DFT results

## MgHgZnS3 (space group Cm)
HSE06 hybrid DFT results
calculated band-gap energy: 2.39 eV

## B2NP (space group I-42d), ε_[100] = +1%, uniaxial
GLLB-SC results
calculated band-gap energy: 3.49 eV

## CaCu2Sn (space group R-3m)
r2SCAN+rVV10 results
calculated band-gap energy: 0.00 eV

## Mg2STe (space group P3m1), -3% uniaxial strain along [0001], other dimensions held
sX-LDA results
calculated band-gap energy: 2.12 eV